Relaxed structures from a DFT study of TiO2 (I41/amd); anatase structure, in tension along [100]

They can include metastable forms, forms that only their symmetry keeps from distorting, and reference structures, such as a clean host or a free molecule. Many lattices were held, and may come from another functional.

The crystal (TiO2), relaxed in r2SCAN with its tensile strain held at 1% and its other strains free:
{"group": "Imma", "cell": {"a": 3.77, "b": 3.815, "c": 9.53}, "sites": [["O", "4e", 0, 0.25, 0.0828], ["O", "4e", 0, 0.25, 0.667], ["Ti", "4e", 0, 0.25, 0.8762]]}

The crystal (TiO2), relaxed in r2SCAN with its tensile strain held at 2.5% and its other strains free:
{"group": "Imma", "cell": {"a": 3.759, "b": 3.872, "c": 9.462}, "sites": [["O", "4e", 0, 0.25, 0.0835], ["O", "4e", 0, 0.25, 0.6659], ["Ti", "4e", 0, 0.25, 0.878]]}

The crystal (TiO2), relaxed in r2SCAN with its tensile strain held at 5% and its other strains free:
{"group": "Imma", "cell": {"a": 3.74, "b": 3.966, "c": 9.382}, "sites": [["O", "4e", 0, 0.25, 0.0841], ["O", "4e", 0, 0.25, 0.6643], ["Ti", "4e", 0, 0.25, 0.8806]]}

The crystal (TiO2), relaxed in r2SCAN with its tensile strain held at 7.5% and its other strains free:
{"group": "Imma", "cell": {"a": 3.724, "b": 4.06, "c": 9.33}, "sites": [["O", "4e", 0, 0.25, 0.0841], ["O", "4e", 0, 0.25, 0.6631], ["Ti", "4e", 0, 0.25, 0.8828]]}

The crystal (TiO2), relaxed in r2SCAN with its tensile strain held at 10% and its other strains free:
{"group": "Imma", "cell": {"a": 3.709, "b": 4.155, "c": 9.3}, "sites": [["O", "4e", 0, 0.25, 0.0838], ["O", "4e", 0, 0.25, 0.6621], ["Ti", "4e", 0, 0.25, 0.8847]]}

The crystal (TiO2), relaxed in r2SCAN with its tensile strain held at 12.5% and its other strains free:
{"group": "Imma", "cell": {"a": 3.696, "b": 4.249, "c": 9.29}, "sites": [["O", "4e", 0, 0.25, 0.0832], ["O", "4e", 0, 0.25, 0.6613], ["Ti", "4e", 0, 0.25, 0.8863]]}

The crystal (TiO2), relaxed in r2SCAN with its tensile strain held at 15% and its other strains free:
{"group": "Imma", "cell": {"a": 3.686, "b": 4.344, "c": 9.279}, "sites": [["O", "4e", 0, 0.25, 0.0826], ["O", "4e", 0, 0.25, 0.6606], ["Ti", "4e", 0, 0.25, 0.8877]]}

The crystal (TiO2), relaxed in r2SCAN with its tensile strain held at 17.5% and its other strains free:
{"group": "Imma", "cell": {"a": 3.677, "b": 4.438, "c": 9.275}, "sites": [["O", "4e", 0, 0.25, 0.0821], ["O", "4e", 0, 0.25, 0.66], ["Ti", "4e", 0, 0.25, 0.8889]]}

The crystal (TiO2), relaxed in r2SCAN with its tensile strain held at 20% and its other strains free:
{"group": "Imma", "cell": {"a": 3.669, "b": 4.533, "c": 9.278}, "sites": [["O", "4e", 0, 0.25, 0.0814], ["O", "4e", 0, 0.25, 0.6595], ["Ti", "4e", 0, 0.25, 0.89]]}

The crystal (TiO2), relaxed in r2SCAN with its tensile strain held at 25% and its other strains free:
{"group": "Imma", "cell": {"a": 3.657, "b": 4.721, "c": 9.288}, "sites": [["O", "4e", 0, 0.25, 0.0802], ["O", "4e", 0, 0.25, 0.6587], ["Ti", "4e", 0, 0.25, 0.8917]]}

The crystal (TiO2), relaxed in r2SCAN with its tensile strain held at 27.5% and its other strains free:
{"group": "Imma", "cell": {"a": 3.653, "b": 4.816, "c": 9.298}, "sites": [["O", "4e", 0, 0.25, 0.0795], ["O", "4e", 0, 0.25, 0.6583], ["Ti", "4e", 0, 0.25, 0.8924]]}

The crystal (TiO2), relaxed in r2SCAN with its tensile strain held at 22.5% and its other strains free:
{"group": "Imma", "cell": {"a": 3.663, "b": 4.627, "c": 9.279}, "sites": [["O", "4e", 0, 0.25, 0.0808], ["O", "4e", 0, 0.25, 0.6591], ["Ti", "4e", 0, 0.25, 0.8909]]}

The crystal (TiO2), relaxed in PBEsol with its tensile strain held at 1% and its other strains free:
{"group": "Imma", "cell": {"a": 3.763, "b": 3.807, "c": 9.495}, "sites": [["O", "4e", 0, 0.25, 0.0833], ["O", "4e", 0, 0.25, 0.6666], ["Ti", "4e", 0, 0.25, 0.8762]]}

The crystal (TiO2), relaxed in PBEsol with its tensile strain held at 2.5% and its other strains free:
{"group": "Imma", "cell": {"a": 3.753, "b": 3.864, "c": 9.424}, "sites": [["O", "4e", 0, 0.25, 0.0841], ["O", "4e", 0, 0.25, 0.6655], ["Ti", "4e", 0, 0.25, 0.878]]}

The crystal (TiO2), relaxed in PBEsol with its tensile strain held at 5% and its other strains free:
{"group": "Imma", "cell": {"a": 3.735, "b": 3.958, "c": 9.34}, "sites": [["O", "4e", 0, 0.25, 0.0849], ["O", "4e", 0, 0.25, 0.664], ["Ti", "4e", 0, 0.25, 0.8807]]}

The crystal (TiO2), relaxed in PBEsol with its tensile strain held at 7.5% and its other strains free:
{"group": "Imma", "cell": {"a": 3.72, "b": 4.052, "c": 9.287}, "sites": [["O", "4e", 0, 0.25, 0.085], ["O", "4e", 0, 0.25, 0.6628], ["Ti", "4e", 0, 0.25, 0.8829]]}

The crystal (TiO2), relaxed in PBEsol with its tensile strain held at 10% and its other strains free:
{"group": "Imma", "cell": {"a": 3.706, "b": 4.147, "c": 9.267}, "sites": [["O", "4e", 0, 0.25, 0.0846], ["O", "4e", 0, 0.25, 0.662], ["Ti", "4e", 0, 0.25, 0.8847]]}

The crystal (TiO2), relaxed in PBEsol with its tensile strain held at 12.5% and its other strains free:
{"group": "Imma", "cell": {"a": 3.692, "b": 4.241, "c": 9.251}, "sites": [["O", "4e", 0, 0.25, 0.084], ["O", "4e", 0, 0.25, 0.6613], ["Ti", "4e", 0, 0.25, 0.8863]]}

The crystal (TiO2), relaxed in PBEsol with its tensile strain held at 15% and its other strains free:
{"group": "Imma", "cell": {"a": 3.682, "b": 4.335, "c": 9.235}, "sites": [["O", "4e", 0, 0.25, 0.0836], ["O", "4e", 0, 0.25, 0.6605], ["Ti", "4e", 0, 0.25, 0.8878]]}

The crystal (TiO2), relaxed in PBEsol with its tensile strain held at 17.5% and its other strains free:
{"group": "Imma", "cell": {"a": 3.673, "b": 4.429, "c": 9.237}, "sites": [["O", "4e", 0, 0.25, 0.0829], ["O", "4e", 0, 0.25, 0.6599], ["Ti", "4e", 0, 0.25, 0.8889]]}

The crystal (TiO2), relaxed in PBEsol with its tensile strain held at 20% and its other strains free:
{"group": "Imma", "cell": {"a": 3.667, "b": 4.524, "c": 9.24}, "sites": [["O", "4e", 0, 0.25, 0.0823], ["O", "4e", 0, 0.25, 0.6595], ["Ti", "4e", 0, 0.25, 0.8899]]}

The crystal (TiO2), relaxed in PBEsol with its tensile strain held at 25% and its other strains free:
{"group": "Imma", "cell": {"a": 3.655, "b": 4.712, "c": 9.256}, "sites": [["O", "4e", 0, 0.25, 0.0809], ["O", "4e", 0, 0.25, 0.6587], ["Ti", "4e", 0, 0.25, 0.8916]]}

The crystal (TiO2), relaxed in PBEsol with its tensile strain held at 27.5% and its other strains free:
{"group": "Imma", "cell": {"a": 3.649, "b": 4.806, "c": 9.268}, "sites": [["O", "4e", 0, 0.25, 0.0801], ["O", "4e", 0, 0.25, 0.6584], ["Ti", "4e", 0, 0.25, 0.8923]]}

The crystal (TiO2), relaxed in PBEsol with its tensile strain held at 22.5% and its other strains free:
{"group": "Imma", "cell": {"a": 3.66, "b": 4.618, "c": 9.245}, "sites": [["O", "4e", 0, 0.25, 0.0816], ["O", "4e", 0, 0.25, 0.6591], ["Ti", "4e", 0, 0.25, 0.8908]]}

The crystal (TiO2), relaxed in RPBE with its tensile strain held at 1% and its other strains free:
{"group": "Imma", "cell": {"a": 3.813, "b": 3.861, "c": 9.748}, "sites": [["O", "4e", 0, 0.25, 0.0811], ["O", "4e", 0, 0.25, 0.6684], ["Ti", "4e", 0, 0.25, 0.8764]]}

The crystal (TiO2), relaxed in RPBE with its tensile strain held at 2.5% and its other strains free:
{"group": "Imma", "cell": {"a": 3.798, "b": 3.918, "c": 9.689}, "sites": [["O", "4e", 0, 0.25, 0.0815], ["O", "4e", 0, 0.25, 0.6673], ["Ti", "4e", 0, 0.25, 0.8783]]}

The crystal (TiO2), relaxed in RPBE with its tensile strain held at 5% and its other strains free:
{"group": "Imma", "cell": {"a": 3.774, "b": 4.014, "c": 9.62}, "sites": [["O", "4e", 0, 0.25, 0.0816], ["O", "4e", 0, 0.25, 0.6656], ["Ti", "4e", 0, 0.25, 0.8813]]}

The crystal (TiO2), relaxed in RPBE with its tensile strain held at 7.5% and its other strains free:
{"group": "Imma", "cell": {"a": 3.754, "b": 4.109, "c": 9.582}, "sites": [["O", "4e", 0, 0.25, 0.0813], ["O", "4e", 0, 0.25, 0.6642], ["Ti", "4e", 0, 0.25, 0.8839]]}

The crystal (TiO2), relaxed in RPBE with its tensile strain held at 10% and its other strains free:
{"group": "Imma", "cell": {"a": 3.736, "b": 4.205, "c": 9.565}, "sites": [["O", "4e", 0, 0.25, 0.0807], ["O", "4e", 0, 0.25, 0.663], ["Ti", "4e", 0, 0.25, 0.886]]}

The crystal (TiO2), relaxed in RPBE with its tensile strain held at 12.5% and its other strains free:
{"group": "Imma", "cell": {"a": 3.722, "b": 4.301, "c": 9.562}, "sites": [["O", "4e", 0, 0.25, 0.0799], ["O", "4e", 0, 0.25, 0.6621], ["Ti", "4e", 0, 0.25, 0.8877]]}

The crystal (TiO2), relaxed in RPBE with its tensile strain held at 15% and its other strains free:
{"group": "Imma", "cell": {"a": 3.71, "b": 4.396, "c": 9.573}, "sites": [["O", "4e", 0, 0.25, 0.079], ["O", "4e", 0, 0.25, 0.6612], ["Ti", "4e", 0, 0.25, 0.8891]]}

The crystal (TiO2), relaxed in RPBE with its tensile strain held at 17.5% and its other strains free:
{"group": "Imma", "cell": {"a": 3.699, "b": 4.492, "c": 9.586}, "sites": [["O", "4e", 0, 0.25, 0.0781], ["O", "4e", 0, 0.25, 0.6605], ["Ti", "4e", 0, 0.25, 0.8904]]}

The crystal (TiO2), relaxed in RPBE with its tensile strain held at 22.5% and its other strains free:
{"group": "Imma", "cell": {"a": 3.682, "b": 4.683, "c": 9.622}, "sites": [["O", "4e", 0, 0.25, 0.0763], ["O", "4e", 0, 0.25, 0.6593], ["Ti", "4e", 0, 0.25, 0.8925]]}

The crystal (TiO2), relaxed in RPBE with its tensile strain held at 25% and its other strains free:
{"group": "Imma", "cell": {"a": 3.677, "b": 4.778, "c": 9.639}, "sites": [["O", "4e", 0, 0.25, 0.0755], ["O", "4e", 0, 0.25, 0.6589], ["Ti", "4e", 0, 0.25, 0.8932]]}

The crystal (TiO2), relaxed in RPBE with its tensile strain held at 27.5% and its other strains free:
{"group": "Imma", "cell": {"a": 3.673, "b": 4.874, "c": 9.66}, "sites": [["O", "4e", 0, 0.25, 0.0748], ["O", "4e", 0, 0.25, 0.6585], ["Ti", "4e", 0, 0.25, 0.8938]]}

The crystal (TiO2), relaxed in RPBE with its tensile strain held at 20% and its other strains free:
{"group": "Imma", "cell": {"a": 3.691, "b": 4.587, "c": 9.596}, "sites": [["O", "4e", 0, 0.25, 0.0773], ["O", "4e", 0, 0.25, 0.6599], ["Ti", "4e", 0, 0.25, 0.8915]]}
